Computed values

Calculations on an O atom (neighbours In at 2.16 Å (which has 4 O), In at 2.17 Å (5 O), In at 2.23 Å (6 O), In at 2.23 Å (6 O); 3.74 Å from the defect) at an O vacancy (charge +1; the missing O was bonded to 4 In; nearest metals In at 2.0 Å, In at 2.3 Å, In at 2.4 Å, In at 2.6 Å and In at 3.7 Å) in amorphous In-Ga-Zn-O (In:Ga:Zn = 5:1:3) with HSE06 on r2SCAN geometries (remark: not checked against measurements; a learned potential made the glass; it may ionize in a larger cell; this form is never the stable one in HSE06) yield an isotropic hyperfine interaction constant of the ¹⁷O nucleus of -35.0 MHz, a ¹⁷O hyperfine principal value (smallest in magnitude) of -26.3 MHz, an intermediate-magnitude ¹⁷O A-tensor principal component of -26.5 MHz and a ¹⁷O hyperfine coupling A_zz (largest-magnitude principal value) of -52.1 MHz.

With r²SCAN, we obtain for an O atom (neighbours Zn at 1.93 Å (which has 4 O), Zn at 2.00 Å (4 O), In at 2.15 Å (6 O), In at 2.37 Å (6 O); H at 2.27 Å; 2.28 Å from the defect) at interstitial H (charge 0; as H on metal; nearest metals Zn at 1.7 Å, Ga at 2.5 Å, In at 2.8 Å, Ga at 2.9 Å and In at 2.9 Å) in amorphous In-Ga-Zn-O (In:Ga:Zn = 3:2:1) (remark: a learned potential made the glass; this form is never the stable one in HSE06) an isotropic hyperfine interaction constant of the ¹⁷O nucleus of -61.0 MHz, a ¹⁷O hyperfine principal value (smallest in magnitude) of -21.0 MHz, an intermediate-magnitude ¹⁷O A-tensor principal component of -21.0 MHz and a ¹⁷O hyperfine coupling A_zz (largest-magnitude principal value) of -139 MHz.

Calculations on an O atom (neighbours Ga at 1.85 Å (which has 4 O), Ga at 1.87 Å (3 O), In at 2.19 Å (5 O); 2.65 Å from the defect) at an O vacancy (charge +1; the missing O was bonded to 3 In and 1 Ga; nearest metals Ga at 1.8 Å, In at 2.4 Å, In at 2.5 Å, In at 2.6 Å and Zn at 3.0 Å) in amorphous In-Ga-Zn-O (In:Ga:Zn = 1:3:2) with r²SCAN (remark: not checked against measurements; a learned potential made the glass; this form is never the stable one in HSE06) yield an isotropic hyperfine interaction constant of the ¹⁷O nucleus of -62.9 MHz, a ¹⁷O hyperfine principal value (smallest in magnitude) of -54.2 MHz, an intermediate-magnitude ¹⁷O A-tensor principal component of -54.2 MHz and a ¹⁷O hyperfine coupling A_zz (largest-magnitude principal value) of -80.3 MHz.

Calculations on an O atom (neighbours Zn at 1.87 Å (which has 3 O), In at 2.15 Å (5 O), In at 2.16 Å (4 O), Zn at 2.40 Å (5 O); 3.57 Å from the defect) at an O vacancy (charge +1; the missing O was bonded to 1 In, 1 Ga and 1 Zn; nearest metals In at 2.0 Å, Zn at 2.0 Å, Ga at 2.6 Å, Ga at 3.2 Å and In at 3.8 Å) in InGaZnO4 quenched into the amorphous state at 3 K ps⁻¹ with r²SCAN (remark: not checked against measurements; a learned potential made the glass; it may ionize in a larger cell; this form is never the stable one in HSE06) yield an isotropic hyperfine interaction constant of the ¹⁷O nucleus of -46.3 MHz, a ¹⁷O hyperfine principal value (smallest in magnitude) of -41.5 MHz, an intermediate-magnitude ¹⁷O A-tensor principal component of -41.6 MHz and a ¹⁷O hyperfine coupling A_zz (largest-magnitude principal value) of -56.0 MHz.